First-principles data

formula  system  method  remark  result
pristine TiN(100)  (ethylcyclopentadienyl)(pyrrolyl)ruthenium adsorbed on a full inhibitor layer of butanethiol (bound by BuSH → C4H9S* + ½ H2; 5.6 per nm²), less one molecule per cell,, 1.78 nm² cell  r²SCAN+rVV10  the reference layer relaxed to a lower form  nearest-neighbor distance from the molecule's N to inhibitor H 2.58 Å; Δz of the precursor's Ru from the undisturbed layer's top heavy atom, positive above it 2.8 Å; Q_Bader(adsorbate) 0.01 e
methylated amorphous SiO2 as a model for SiOCH, with 2.8 Si–CH3 nm⁻² and 1.4 OH nm⁻²  tris(dimethylamino)silane adsorbed on a full inhibitor layer of (dimethylamino)trimethylsilane (bound by SiMe3(NMe2) + H* → SiC3H9* + C2H7N; 0.7 per nm²), 1.45 nm² cell  r²SCAN+rVV10  one patch of a glass that a learned potential made; the slab may have a lower form  nearest-neighbor distance from the molecule's N to inhibitor H 2.49 Å; Δz of the precursor's Si from the undisturbed layer's top heavy atom, positive above it -0.4 Å; Q_Bader(adsorbate) 0.03 e